1. TiV6Mn2 (space group C2/m): MACE-MPA-0 (machine-learned potential) V/N 13 Å3/atom
2. hafnium diselenide (space group #12): HSE06+D3(BJ) V/N 24 Å3/atom